Simulation summary

* a-InGaZnO (In:Ga:Zn = 3:2:1), O atom (bonded to 3 In and 1 Ga; 3.35 Å from the defect) at interstitial H (charge -1; as a hydroxyl; nearest metals Zn at 2.5 Å, Ga at 2.5 Å, In at 2.7 Å, In at 2.8 Å and Ga at 3.0 Å): LAK on r2SCAN geometries (remark: such values missed their lab check; a learned potential made the glass; metals trap two of the electrons, and in HSE06 such forms are almost never as stable as charge +1) ¹⁷O quadrupole coupling constant (C_Q) -1.69 MHz
* fragmentation of adsorbed Ti(CH3)Cl2 into TiCl2 and CH3 adspecies on Si-terminated TiSi2(111), Strukturbericht C54: harmonic transition-state theory on RPBE//rev-vdW-DF2 (remark: a pose that displaces a surface atom is lower) log10 of the forward rate constant in s⁻¹ at 200 °C 13.0, log10 of the forward rate constant in s⁻¹ at 300 °C 13.1, log10 of the forward rate constant in s⁻¹ at 400 °C 13.1
* clean amorphous InGaZnO4 surface, C atom (in C6H15InN; bonded to 2 H, N and C) of reacted (3-dimethylaminopropyl)dimethylindium (split into C6H15InN (on O) and CH3 (on In)), 0.86 nm⁻² coverage: PBEsol ΔSCF on r2SCAN+rVV10 geometries (remark: its lab check passed, but had no case like this; one small patch, and a learned potential made the glass; other products may be lower) EB(C 1s) (adsorbate-free surface E_vac = 0, calibrated to one experimental line) 291.38 eV
* 2-dimethylaminoethanol adsorbed on hydroxylated α-Al2O3(0001), with 15.3 bridging OH per nm², adsorbed as the whole molecule, 0.73 per square nanometre: r2SCAN+rVV10 deformation energy of the surface 0.09 eV, E_def(adsorbate) 0.15 eV, adsorbate-slab interaction energy, excluding deformation energies -1.28 eV, nonlocal vdW term of the adsorption energy -0.37 eV
* a-SiO2 slab carrying 1.4 free OH per nm² of surface, etch step (*O)3SiF + HF(g) → (*O)2SiF2 + *OH (HF breaking the Si-O back bond), 1.45 nm² slab cell, reaction at the Si with starting bonds of 1.58 Å to F and 1.63, 1.63 and 1.65 Å to O, of which the 1.65 Å one is cleaved: HSE06-D3(BJ)//r2SCAN+rVV10 (remark: r2SCAN+rVV10 missed its lab check on barriers; one patch of a glass that a learned potential made; one site of one small amorphous model; other bonds change too; the surface is metastable, as it has a lower form) activation barrier relative to the adsorbed reactants 1.36 eV, barrier height relative to the separated reactants 0.79 eV, reverse barrier height 2.84 eV
* a-InGaZnO (In:Ga:Zn = 3:1:1), In atom (bonded to 6 O at 2.13 to 2.27 Å), quenched structure 3, no defects: DFT-r2SCAN (remark: such values missed their lab check, which had only other elements; a learned potential made the glass) ¹¹⁵In quadrupolar coupling constant C_Q -100 MHz, asymmetry parameter of the nuclear quadrupole interaction 0.65
* RuO3 adsorbed on Ru(0001) precovered with 7.9 CO per nm², 1.02 nm² cell: rev-vdW-DF2 shortest bond from adsorbate Ru to surface Ru 2.59 Å, nearest-neighbour O_ads–Ru_surf distance 2.00 Å, ruthenium–oxygen bond length in the adsorbate 1.81 Å
* a-GaZnO (Ga:Zn = 5:1), Zn atom (neighbours O at 1.88, 1.92, 1.97 and 2.00 Å; nearest metal Ga at 3.00 Å; 2.52 Å from the defect) at interstitial H (charge +1; as a hydroxyl; nearest metals Ga at 2.5 Å, Ga at 2.5 Å, Zn at 2.5 Å, Zn at 2.5 Å and Ga at 2.6 Å): DFT-r2SCAN (remark: not checked against measurements; a learned potential made the glass; includes a lasting rearrangement of the glass; without the cell's charged background, about 0.2 eV higher per unit of positive charge; with the core hole its sign may differ) initial-state Zn 1s binding energy relative to the average for zinc in the defect-free film -0.47 eV, initial-state Zn 1s core-level binding energy shift relative to the same atom in the defect-free structure -0.57 eV
* Al-Ta co-doped m-ZrO2 (P21/c), 3.12 cat% Al and 3.12 cat% Ta, cell and ions relaxed to zero stress, single Zr30AlTaO64 SQS cell: r2SCAN+rVV10 average Bader charge of Al 2.60 e, average Bader charge of Zr 2.68 e, average Bader charge of Ta 3.03 e, average Bader charge of O -1.35 e
* polar orthorhombic (Pca21) Hf0.5Zr0.5O2 with Gd on 6.25% of the cation sites and compensating vacancies on 1.56% of the O sites, (111) film at -2% biaxial strain, one quasi-random Hf15Zr15Gd2O63 cell, uniform polarization reversal through the tetragonal structure: DFT-r2SCAN (remark: not checked against measurements) polarisation switching barrier 47.1 meV per formula unit, E_reversed − E_initial (dopants fixed in place) 27.1 meV per formula unit, Psp (half the switching charge along c) 50.0 μC/cm²
* ferroelectric orthorhombic (Pca2_1) ZrO2 with 1.56% uncompensated oxygen vacancies (per O site), free of stress, Zr32O63 per cell, coherent 180° polarization switching through the tetragonal (t) phase: HSE06 on r2SCAN+rVV10 geometries calculated bandgap (at the transition state) 2.25 eV
* P21/m AuAl(010) with one adsorbed Cl atom per cell, 160 Å² surface cell, cell with β = 92°: DFT-r2SCAN mean Al-Cl bond length at the interface with the substrate, added-atom bonds only 2.14 Å
* tetragonal BaTiO3 (space group P4mm), interstitial Si: DFT-r2SCAN (remark: the perfect host is probably unstable at 0 K) Q_Bader(Si), q = +4 3.18 e
* HF/β-Si3N4(0001) with 6.0 Cl nm⁻² and 6.0 NH nm⁻², coverage 0.67 per nm², reacted: split into F (on Si) and HCl (with Cl from the surface, unbound), 1 F-H bond opened: RPBE-D3//r2SCAN+rVV10 (remark: not checked against measurements; other products may be lower) adsorption energy of the reacted state relative to the gas-phase molecule (negative if exothermic) -0.65 eV
* bare NiSi(010), in the setting Pnma, whose b is the shortest axis, surface Ni atom (bonded to 5 Si, and to Ga of the adsorbate; 0.1 Å below the adsorbate-free surface's top heavy atom) beside intact adsorbed GaEt3, coverage 0.89 per nm²: PBEsol ΔSCF on r2SCAN+rVV10 geometries (remark: its lab check passed, but had no case like this; the thin slab distorts; the surface is metastable, as it has a lower form; partly dissociated, with a bond stretched by over 18%; its calibration, in a metal, may not carry over; at best metastable, as a reacted form is lower) Ni 2p3/2 XPS peak position on a Fermi-referenced binding-energy scale calibrated with one measured line 853.12 eV
* free-standing (100) slab of antipolar orthorhombic (Pbca) HfO2 with 7 cation layers, indexed with a = 10.0 Å, b = 5.2 Å, c = 5.0 Å, no adsorbates: r2SCAN+rVV10 (remark: not checked against measurements) mean cation Bader charge QB in cation layer 7 from the higher-vacuum-level side 2.59 e
* a-InGaZnO (In:Ga:Zn = 3:1:2), O atom (neighbours Zn at 1.85 Å (which has 4 O), In at 2.05 Å (4 O), In at 2.14 Å (6 O); 3.28 Å from the defect) at an O vacancy holding one H (charge +1; as H on metal; the missing O was bonded to 2 In and 1 Ga; nearest metals In at 2.0 Å, In at 2.4 Å, Ga at 2.4 Å, Ga at 3.2 Å and Zn at 3.5 Å): HSE06 ΔSCF on r2SCAN geometries (remark: not checked against measurements; a learned potential made the glass; without the cell's charged background, about 0.2 eV higher per unit of positive charge) EB(O 1s) − ⟨EB(O 1s, defect-free film)⟩ -0.47 eV
* aluminum nitride, point defect Zn_Al, M_tot = 2 μ_B at q = +1, M_tot = 1 μ_B at q = 0: DFT-HSE06 (remark: such energies were too low in their lab check) vertical transition energy for radiative electron capture, initial charge state +1 4.88 eV, vertical absorption energy for exciting a valence band electron to the defect at charge +1 0.71 eV
* reaction cyclo[CCCHCHCHCH]* → CHCHCHCHCC* on Si-terminated tetragonal WSi2(112): harmonic transition-state theory on r2SCAN+rVV10//rev-vdW-DF2 (remark: the same calculation in rev-vdW-DF2 missed its lab check on barriers; the surface itself rearranges) log10 of the forward rate constant in s⁻¹ at 200 °C -4.1, log10 of the forward rate constant in s⁻¹ at 300 °C -1.1, log10 of the forward rate constant in s⁻¹ at 400 °C 0.9, log₁₀ of the backward rate constant kb (s⁻¹) at 300 °C 4.6
* AlMe3 adsorbed on InP(100)-(2×2), ending in P dimers with one H each, adsorbed as the whole molecule, 0.72 per square nanometre: r2SCAN+rVV10 (remark: not checked against measurements; counts from the monomer, though the vapour can be largely dimers; at best metastable, as a reacted form is lower in r2SCAN+rVV10) adsorption energy, defined as E(adsorbate/surface) − E(surface) − E(free adsorbate) -1.11 eV
* surface step WF* + H* → W* + HF* on a W(110) surface: optB88-vdW//rev-vdW-DF2 (remark: the same calculation in rev-vdW-DF2 missed its lab check; probably too high; only an estimate, as no saddle converged) activation barrier from reactants adsorbed at infinite separation 2.38 eV
* niobium mononitride (space group P-6m2), neutral point defect Va_N: DFT-r2SCAN (remark: not checked against measurements) formation energy with the chemical potential set by N2 4.62 eV
* Ge-Si bond breaking by HF(aq) in SiGe modeled as a GeH3-SiH3 cluster, adduct-free direct pathway, 1 M etchant, 3 added explicit waters: DLPNO-CCSD(T)/CBS//B3LYP-D4 plus ωB97M-V/SMD solvation (remark: this method missed its lab check; the change with temperature is unreliable; ωB97M-V's barriers for Ge and SiGe are far above those from measured etch rates) base-10 logarithm of the per-bond Eyring rate in s⁻¹ at 80 °C and an etchant concentration of 1 mol L⁻¹ -15.9
* adlayer of hfac on Cu(111), 1.41 nm² cell, hfac: hexafluoroacetylacetonate: rev-vdW-DF2 work function at a coverage of 0.7 per nm² 4.94 eV, mean atoms-in-molecules (Bader) net charge per adsorbate at 0.7 per square nanometre -0.90 e, work function at a coverage of 2.1 per nm² 5.23 eV, mean atoms-in-molecules (Bader) net charge per adsorbate at 2.1 per square nanometre -0.81 e, work function at a coverage of 2.8 per nm² 5.16 eV, mean atoms-in-molecules (Bader) net charge per adsorbate at 2.8 per square nanometre -0.80 e
* Si–Si bond breaking by HF attack on Si(SiH3)F2-SiH3 in water (cluster model for Si), 3 additional explicit water molecules, 1 M etchant, associative mechanism: B3LYP-D4/C-PCM (remark: this method missed its lab check) free energy difference at 25 °C between the two points that fix the ωB97M-V barrier (upper minus lower) 95.9 kJ mol⁻¹
* zircon-type hafnium orthosilicate, point defect H_i, M_tot = 0 μ_B at q = +1, M_tot = 1 μ_B at q = 0: DFT-r2SCAN (remark: one charge is never the lowest (negative U); one vibration describes it poorly; from an extrapolated curve; such values missed their lab check) Huang–Rhys factor for lattice relaxation after the charge-state change +1 → 0, evaluated in charge state 0 69
* HfO2 in the orthorhombic Pbcn structure with 6.25% Ca and 6.25% Mo substitution on the cation sublattice, cell and ions relaxed to zero stress, single Hf28Ca2Mo2O64 SQS cell: DFT-r2SCAN (remark: not checked against measurements) shortest lattice parameter of the pseudocubic cell 4.911 Å, intermediate pseudo-cubic cell parameter 5.229 Å, longest pseudocubic lattice parameter 5.759 Å
* Si(111) terminated with one H per outermost Si atom, etch step (*Si)2SiF2 + HCl(g) → (*Si)SiClF2 + *SiH (HCl breaking the Si-Si back bond; once the site has reacted with 1 HF), 1.15 nm² slab cell: RPBE//r2SCAN+rVV10 (remark: not checked against measurements) pre-reaction adsorption energy, negative for a bound state 0.00 eV, energy of reaction, separated reactants to product -0.13 eV
* neutral K atom interacting with a neutral Re atom in vacuum, lowest-energy state found, with respect to the isolated atoms: scalar-relativistic PBE0 (remark: not checked against measurements; lacks spin-orbit coupling, which matters here) interatomic potential at 1.6 Å 11.79 eV, interatomic potential at 1.8 Å 5.498 eV, interatomic potential at 2 Å 3.008 eV, interatomic potential at 2.2 Å 1.533 eV, interatomic potential at 2.4 Å 0.671 eV, interatomic potential at 2.6 Å 0.160 eV
* gas-phase dissociation MoCp2F⁻ → MoCpF⁻ + Cp: ωB97M-V//ωB97X-D3(BJ) (remark: not checked against measurements) ΔE of dissociation at 0 K 3.63 eV
* 4H-silicon carbide, (N_C + Va_C) complex, at the energy minimum of the migration path: DFT-PBEsol (remark: a rival form or path lies close; not checked against measurements) trace of the relaxation volume tensor for q = -1, EF at the VBM -2.6 Å³, relaxation volume for q = -1, EF at the CBM -2.7 Å³
* neutral Mg atom interacting with a neutral Ta atom in vacuum, lowest-energy state found, with respect to the isolated atoms: scalar-relativistic PBE0 (remark: not checked against measurements; lacks spin-orbit coupling, which matters here) interatomic potential at 1.5 Å 15.38 eV, interatomic potential at 1.6 Å 11.03 eV, interatomic potential at 1.8 Å 5.676 eV, interatomic potential at 2 Å 2.616 eV, interatomic potential at 2.2 Å 0.862 eV, interatomic potential at 2.4 Å -0.014 eV